Calculated properties

compound, symmetry, system, theory, remark, result, measured
Ti₂CrCo, "P4/mmm, #123", "point defect Ti_Co×, 32-atom supercell, referenced to the pure elements", HSE06, doubtful: it includes the strain energy of another functional's geometry, defect formation energy 1.3 eV, -
ScTaRuIr, "F4̄3m, #216", "point defect Mo_Ta, 1-in-8 replacement", r2SCAN, -, lattice constant a 6.352 Å; mean distance from the doped site to its 8 nearest neighbours 2.826 Å; change in volume per atom -0.297 %, -
Hf₂Mo₃Ge₄, "P2₁/c, #14", "(010) surface, 10.2-Å-thick slab", PBEsol, -, density of states within about 0.2 eV of the Fermi level 0.589 states/eV per atom, -
Ag₁₄SnGe, "Amm2, #38", "point defect Sn_Ag× (site 4 of 7), 32-atom supercell, referenced to the pure elements", r2SCAN, -, defect formation energy 0.2 eV, -
cinnabar (HgS), "P3₂21, #154", "point defect Sb_Hg, 1-in-12 replacement", HSE06+D3(BJ), -, theoretical widest gap near the Fermi level 0.714 eV; theoretical gap between filled and empty levels 0.000 eV, undoped HgS (P3121): band gap 2.0 eV (red form)
CsRbIn₂O₂, "Cm, #8", -, optB86b-vdW, -, mean electron mass 0.47 electron masses, -
Ga₄Se₃S, "C2/m, #12", "two-dimensional crystal, thickness 1 layer", rVV10, -, mean electron mass 0.17 electron masses, -
La₄In₂O, "I4/mmm, #139", "(100) surface, 4.9-Å-thick slab", r²SCAN+D3(BJ), -, density of states within about 0.2 eV of the Fermi level 0.843 states/eV per atom, -
SrAg₆F₈, "R3̄, #148", "point defect Cl_F (7-fold site), 1-in-24 replacement", PBEsol, -, theoretical widest gap near the Fermi level 0.687 eV; theoretical gap between filled and empty levels 0.687 eV, -
Co₂NiCu₂, "I4mm, #107", "(110) surface, 5.2-Å-thick slab", PBEsol, -, net moment 0.9 μB per atom, -
Sc₄Ru₂ZnGa, "R3̄m, #166", -, PBEsol, -, density of states within about 0.2 eV of the Fermi level 0.564 states/eV per atom; shear modulus (Hill average) 43.55 GPa; Young's modulus (Hill average) 116.8 GPa; elastic constant C11 189.0 GPa; elastic constant C12 94.39 GPa; elastic constant C13 84.25 GPa, -
Sc₄BiS₃, "Pmmm, #47", -, r2SCAN, -, density of states within about 0.4 eV of the Fermi level 0.512 states/eV per atom, -
Hf₃Te₂, "I4/mmm, #139", "point defect Ti_Hf (10-fold site), 3.7% Ti substitution", r²SCAN+D3(BJ), -, lattice constant a 3.676 Å; lattice constant c 18.16 Å; mean distance from the doped site to its 10 nearest neighbours 3.056 Å; change in volume per atom -0.559 %, -
CaNi₂P₄, "Fddd, #70", "(010) surface, 6.9-Å-thick slab", HSE06, -, work function 3.9 eV, -
Hf₄TiS₄Se₆, "P3m1, #156", -, r²SCAN+D3(BJ), -, lattice constant a 3.664 Å; lattice constant c 30.21 Å, -
BeZnSeTe, "Pmm2, #25", "point defect V_Te×, 32-atom supercell, referenced to the pure elements", HSE06, -, defect formation energy 3.0 eV, -